Calculated properties

[DFT (r2SCAN)] non-crystalline InGaZnO4, O atom (bonded to 1 In, 2 Ga and 1 Zn; 3.01 Å from the defect) at interstitial H (charge +1; as a hydroxyl; nearest metals Ga at 2.4 Å, Ga at 2.7 Å, Zn at 2.7 Å, Ga at 2.8 Å and Ga at 3.2 Å) (remark: not checked against measurements; a learned potential made the glass; includes a lasting rearrangement of the glass; without the cell's charged background, about 0.2 eV higher per unit of positive charge; with the core hole its sign may differ): initial-state O 1s binding-energy shift (relative to its element's mean in the defect-free film) = 0.61 eV, initial-state O 1s binding-energy shift (relative to the same atom without the defect) = 0.01 eV